DFT results

compound  symmetry  case  functional  maximum site-projected spin moment [μB]
EuFLiTe  P4/nmm, No. 129  -  PBEsol  6.774
As2Ca2EuMg2P2Sr  Cm, No. 8  1 + 1 superlattice  mBEEF  6.744